When a surface Zr atom (bonded to 6 O, and to O of the adsorbate; 1.1 Å below the adsorbate-free surface's top heavy atom) beside the adsorbed product of the step O-H* + MoO2Cl2 → O-MoO2Cl* + HCl on hydroxylated monoclinic ZrO2(001), with 7.5 bridging OH per nm² (coverage 0.93 per nm²) is calculated with HSE06 ΔSCF on r2SCAN+rVV10 geometries (remark: its lab check passed, but had no case like this; its calibration, in a metal, may not carry over; the product may have lower forms; less sure for a transition metal in a compound), the core-level Zr 3d5/2 binding energy (from the vacuum level of the adsorbate-free surface, calibrated to one measured line) is 186.56 eV. When a Zr atom (bonded to 4 N, and to Ni of the surface) of intact adsorbed Zr(NMe2)4 on bare (110) face of NiAl (surface coverage 1.08 nm⁻²) is calculated with PBEsol ΔSCF on r2SCAN+rVV10 geometries (remark: its lab check passed, but had no case like this; its calibration, in a metal, may not carry over; less sure for a transition metal in a compound), the core-level Zr 3d5/2 binding energy (from the Fermi level, calibrated to one measured line) is 180.10 eV. We ran HSE06 ΔSCF on r2SCAN+rVV10 geometries on a Zr atom (in Cl2Zr; bonded to 2 Cl, and to 3 Si of the surface) of reacted ZrCl4 (split into Cl2Zr (on Si) and 2 × Cl (on Si)) on bare Si(100), with buckled dimers (p(2×2)) (coverage 0.85 per nm²) (remark: its lab check passed, but had no case like this; its calibration, in a metal, may not carry over; other products may be lower; less sure, as electrons probably drifted into a level that the hole pulls down; less sure for a transition metal in a compound) and found that its core-level Zr 3d5/2 binding energy (from the vacuum level of the adsorbate-free surface, calibrated to one measured line) is 185.61 eV. When a Zr atom (in C9H24N3Zr; bonded to 3 N, and to 3 O of the surface) of reacted Zr(NEtMe)4 (split into C9H24N3Zr (on O and Si) and C3H8N (on Si)) on dried a-SiO₂ slab with a free OH coverage of 1.4 nm⁻² and strained Si exposed at the surface (surface coverage 0.69 nm⁻²) is calculated with PBEsol ΔSCF on r2SCAN+rVV10 geometries (remark: its lab check passed, but had no case like this; one small patch, and a learned potential made the glass; the surface is metastable, as it has a lower form; its calibration, in a metal, may not carry over; other products may be lower; less sure for a transition metal in a compound), the core-level Zr 3d5/2 binding energy (from the vacuum level of the adsorbate-free surface, calibrated to one measured line) is 185.84 eV. We ran r2SCAN ΔSCF on r2SCAN+rVV10 geometries on a Zr atom (bonded to 4 N, and to 2 O of the surface) of intact adsorbed Zr(NMe2)4 on hydroxylated monoclinic HfO2(-111), with 2.3 terminal OH and 2.3 bridging OH per nm² (coverage 0.76 per nm²) (remark: its lab check passed, but had no case like this; its calibration, in a metal, may not carry over; at best metastable, as a reacted form is lower; less sure for a transition metal in a compound) and found that its core-level Zr 3d5/2 binding energy (from the vacuum level of the adsorbate-free surface, calibrated to one measured line) is 186.05 eV. When a Zr atom (bonded to 3 N and C, and to 3 O of the surface) of intact adsorbed ZrCp(NMe2)3 on bare α-Al₂O₃ (0001) substrate (surface coverage 0.73 nm⁻²) is calculated with HSE06 ΔSCF on r2SCAN+rVV10 geometries (remark: its lab check passed, but had no case like this; partly dissociated, with a bond stretched by over 18%; its calibration, in a metal, may not carry over; at best metastable, as a reacted form is lower; less sure for a transition metal in a compound), the core-level Zr 3d5/2 binding energy (from the vacuum level of the adsorbate-free surface, calibrated to one measured line) is 186.84 eV. When a Zr atom (bonded to 4 I) of gaseous zirconium tetraiodide (ZrI4) (molecule in vacuo) is calculated with r2SCAN ΔSCF on r2SCAN+rVV10 geometries (remark: its lab check passed, but lacked some of these elements; its calibration, in a metal, may not carry over; less sure for a transition metal in a compound), the core-level Zr 3d5/2 binding energy (from the vacuum level, calibrated to one measured line) is 188.07 eV. When a Zr atom (bonded to 4 N, and to O and Ru of the surface) of intact adsorbed Zr(NMe2)4 on Ru(0001) with a quarter monolayer of atomic oxygen adsorbed at hcp hollows in a (2×2) arrangement (surface coverage 0.99 nm⁻²) is calculated with RPBE ΔSCF on r2SCAN+rVV10 geometries (remark: its lab check passed, but had no case like this; its calibration, in a metal, may not carry over; less sure for a transition metal in a compound), the core-level Zr 3d5/2 binding energy (from the Fermi level, calibrated to one measured line) is 180.09 eV. We ran RPBE ΔSCF on r2SCAN+rVV10 geometries on a Zr atom (bonded to 4 O) of gaseous tetraethoxozirconium (Zr(OEt)4) (isolated molecule) (remark: its lab check passed, but lacked some of these elements; its calibration, in a metal, may not carry over; less sure for a transition metal in a compound) and found that its core-level Zr 3d5/2 binding energy (from the vacuum level, calibrated to one measured line) is 186.44 eV. When a Zr atom (in C4H14N3Zr; bonded to 3 N, and to 2 N of the surface) of the adsorbed product of the step N-Zr(NMe2)3* + NH3 → N-Zr(NH2)(NMe2)2* + HNMe2 (earlier: Zr(NMe2)4 binds at N-H and loses NMe2 as HNMe2) on (0001) face of beta-Si₃N₄ bearing 6.0 NH₂ and 6.0 NH species per square nanometre (surface coverage 0.67 nm⁻²) is calculated with HSE06 ΔSCF on r2SCAN+rVV10 geometries (remark: its lab check passed, but had no case like this; its calibration, in a metal, may not carry over; the product may have lower forms; less sure for a transition metal in a compound), the core-level Zr 3d5/2 binding energy (from the vacuum level of the adsorbate-free surface, calibrated to one measured line) is 184.14 eV. We ran PBEsol ΔSCF on r2SCAN+rVV10 geometries on a Zr atom (bonded to 4 Cl, and to 5 Cu of the surface) of intact adsorbed ZrCl4 on bare Cu(111) (coverage 1.14 per nm²) (remark: its lab check passed, but had no case like this; its calibration, in a metal, may not carry over; less sure for a transition metal in a compound) and found that its core-level Zr 3d5/2 binding energy (from the Fermi level, calibrated to one measured line) is 180.39 eV. We ran RPBE ΔSCF on r2SCAN+rVV10 geometries on a Zr atom (bonded to 4 Cl, and to 4 Al of the surface) of intact adsorbed ZrCl4 on bare Al(111) slab (surface coverage 0.91 nm⁻²) (remark: its lab check passed, but had no case like this; its calibration, in a metal, may not carry over; less sure for a transition metal in a compound) and found that its core-level Zr 3d5/2 binding energy (from the Fermi level, calibrated to one measured line) is 180.23 eV. When a Zr atom (bonded to 3 N and 5 C, and to O of the surface) of intact adsorbed ZrCp(NMe2)3 on bare (100) face of MgO (surface coverage 0.71 nm⁻²) is calculated with HSE06 ΔSCF on r2SCAN+rVV10 geometries (remark: its lab check passed, but had no case like this; its calibration, in a metal, may not carry over; a bond of the surface opens; less sure for a transition metal in a compound), the core-level Zr 3d5/2 binding energy (from the vacuum level of the adsorbate-free surface, calibrated to one measured line) is 185.58 eV. When a Zr atom (bonded to 4 Cl, and to 2 N of the surface) of intact adsorbed ZrCl4 on bare (10-10) face of AlN (surface coverage 1.08 nm⁻²) is calculated with r2SCAN ΔSCF on r2SCAN+rVV10 geometries (remark: its lab check passed, but had no case like this; its calibration, in a metal, may not carry over; less sure, as electrons probably drifted into a level that the hole pulls down; less sure for a transition metal in a compound), the core-level Zr 3d5/2 binding energy (from the vacuum level of the adsorbate-free surface, calibrated to one measured line) is 187.26 eV.